compound  symmetry  system  theory  remark  result
RuY  Pm-3m  -  HSEsol+SOC  without LO-TO splitting  ω_max(Γ) 173 cm^-1
BeTe  P42/mnm  -  r²SCAN  -  transverse sound velocity v_t of the polycrystalline aggregate 2.334 km/s; θ_D from the mean sound velocity 269.6 K
K3RbBeP2  R3m  -  r²SCAN+D3(BJ)-ATM  doubtful  reciprocal of the direction-averaged inverse hole effective mass 3.025 m_0
AlAuLa  P-62m  using the LaNiAl cell parameters  r²SCAN  -  electron-phonon resistivity at 300 K 32.7 μΩ cm
MgNa2KH5  Immm  -  r²SCAN  -  volume per atom 13.9 Å³ per atom
Zn3Cd2STe4  R3m  -  PBEsol  -  computed band-gap energy 0.15 eV
Zr4Pt2CN  P-3m1  -  HSE06  -  computed band-gap energy 0.00 eV
NaC2N2Br  C2/m  -  PET-MAD-S 1.6 (machine-learned potential)  -  frequency of the lowest Γ-point optical mode (negative values denote imaginary frequencies) -137.4 cm^-1